| Compound | Space group | Theory | Cell volume per atom [Å^3/atom] |
|---|---|---|---|
| C2H3P | Cmc21 | r²SCAN+D3(BJ) | 13.2 |